Simulation summary

formula, system, theory, remark, result
"gadolinium-doped HfO2 in the polar Pca2_1 phase, Gd on 6.25% of cation sites with compensating V_O on 1.56% of O sites", "in-plane lattice fixed to the polar phase's (111) plane at +1% biaxial strain, most stable orientation of this phase, one Hf30Gd2O63 special quasirandom structure", r2SCAN+rVV10, -, "V per cation 33.95 Å3; in-plane film stress, averaged over the two in-plane directions (tensile > 0) 3.7 GPa"
polar orthorhombic (Pca21) Hf0.5Zr0.5O2 with La on 12.5% of the cation sites and compensating vacancies on 3.12% of the O sites, "clamped to the polar phase's (001) plane at 0% biaxial strain, in its own lowest orientation, one quasi-random Hf14Zr14La4O62 cell", r2SCAN+rVV10, -, "V per cation 34.87 Å3; in-plane film stress, averaged over the two in-plane directions (tensile > 0) -0.1 GPa"
zb Zn0.67Mg0.33O with 8.33% anion substitution by Se, "unstressed, disorder represented by a single Zn32Mg16O44Se4 quasirandom cell", r2SCAN+rVV10, -, V per cation 24.76 Å3
wurtzite Al0.75Sc0.25N with O on 6.25% of the anion sites and compensating vacancies on 2.08% of the cation sites, "(0001) film at -2% biaxial strain, one quasi-random Al35Sc12N45O3 cell, lowest unconstrained path found for polarization reversal in 48 formula units", r2SCAN+rVV10, -, average volume per cation in the transition-state structure 22.27 Å3; c/a (TS) 1.635; theoretical electronic band gap (at the transition state) 3.61 eV
"layered hexagonal AlN co-doped with 12.5 cat% In and 12.5 cat% Y, held flat", "unstressed, disorder represented by a single Al36In6Y6N48 quasirandom cell", r2SCAN+rVV10, -, V per cation 22.46 Å3; c/a axial ratio 1.286
"Y,Mo-codoped polar orthorhombic Hf0.5Zr0.5O2 (Pca2₁) with 12.5% Y and 6.25% Mo on the cation sites", "stress-free, single Hf13Zr13Y4Mo2O64 special quasirandom structure, collective polarization reversal through the nonpolar tetragonal intermediate", r2SCAN+rVV10, the tetragonal structure is distorted, average volume per cation in the transition-state structure 34.44 Å3; theoretical electronic band gap (at the transition state) 2.27 eV
layered hexagonal (held flat) AlN with B on 4.17% of the cation sites and Lu on 4.17% of the cation sites, "stress-free, one quasi-random Al44B2Lu2N48 cell", r2SCAN+rVV10, -, V per cation 19.67 Å3; c/a axial ratio 1.292
"indium-doped ZrO2 in the polar Pca2_1 phase, In on 6.25% of cation sites with compensating V_O on 1.56% of O sites", "Zr30In2O63 SQS (one configuration), (111) film strained biaxially by 0%, collective polarization reversal, o-t-o path", r2SCAN+rVV10, -, average volume per cation in the transition-state structure 34.00 Å3; theoretical electronic band gap (at the transition state) 3.93 eV
"erbium-doped ZrO2 in the polar Pca2_1 phase, Er on 6.25% of cation sites with compensating V_O on 1.56% of O sites", "(001) film with ε_xx = ε_yy = +2% in the film plane, one Zr30Er2O63 SQS supercell, homogeneous reversal, former spacer layers carrying the polarization afterwards and former polar layers acting as spacers", r2SCAN+rVV10, 4f levels left out, average volume per cation in the transition-state structure 35.38 Å3; theoretical electronic band gap (at the transition state) 3.84 eV
"tetragonal (P42/nmc) phase of HfO2 doped with Gd on 12.5% of cation sites, with 3.12% of the O sites vacant for charge compensation", "in-plane lattice fixed to the polar phase's (111) plane at 0% biaxial strain, most stable orientation of this phase, one Hf28Gd4O62 special quasirandom structure", r2SCAN+rVV10, "the tetragonal cell is distorted, and is tetragonal only on average", "V per cation 33.69 Å3; in-plane film stress, averaged over the two in-plane directions (tensile > 0) 1.0 GPa"
"strontium-doped Hf0.5Zr0.5O2 in the polar Pca2_1 phase, Sr on 3.12% of cation sites with compensating V_O on 1.56% of O sites", "(001) film, +1% biaxial strain, Zr16Hf15SrO63 SQS cell, homogeneous polarization switching via Pbcm with O crossing the cation planes", r2SCAN+rVV10, -, average volume per cation in the transition-state structure 33.31 Å3; theoretical electronic band gap (at the transition state) 3.70 eV
wurtzite ZnO with Na on 4.17% of the cation sites and Y on 4.17% of the cation sites, "stress-free, one quasi-random Zn44Na2Y2O48 cell, lowest unconstrained path found for polarization reversal in 48 formula units", r2SCAN+rVV10, -, average volume per cation in the transition-state structure 24.45 Å3; c/a (TS) 1.585; theoretical electronic band gap (at the transition state) 1.33 eV
"terbium-doped HfO2, antipolar orthorhombic phase (Pbca), 18.8% of cation sites doped, 4.69% of oxygen sites vacant as compensation", "unstressed, disorder represented by a single Hf26Tb6O61 quasirandom cell", r2SCAN+rVV10, a more distorted form of the stress-free antipolar phase is lower, V per cation 34.21 Å3
tetragonal (P42/nmc) HfO2 co-doped with 9.38 at.% Y and 9.38 at.% V (cation basis), "unstressed, disorder represented by a single Hf26Y3V3O64 quasirandom cell", r2SCAN+rVV10, -, V per cation 33.39 Å3
antipolar orthorhombic (Pbca) ZrO2 co-doped with 6.25 cat.% La and 6.25 cat.% Nb, "in-plane lattice fixed to the polar phase's (001) plane at -2% biaxial strain, most stable orientation of this phase, one Zr28La2Nb2O64 special quasirandom structure", r2SCAN+rVV10, -, "V per cation 34.22 Å3; in-plane film stress, averaged over the two in-plane directions (tensile > 0) 0.2 GPa"
polar orthorhombic (Pca21) HfO2 with N on 3.12% of the anion sites and F on 3.12% of the anion sites, "uniform P → −P switching, O through the cation planes via Pbcm, unstressed Hf32O60N2F2 cell", r2SCAN+rVV10, -, average volume per cation in the transition-state structure 32.58 Å3; theoretical electronic band gap (at the transition state) 4.32 eV